DFT results

Calculations on Sb4S3 in Pnma, No. 62 with HSE06+D3 yield a formation energy of -0.1 eV per atom.